Calculated properties

Compound	Symmetry	Method	Volume per atom [Å^3/atom]
MgZnSn2As4	I-4, no. 82	HSE06	26.5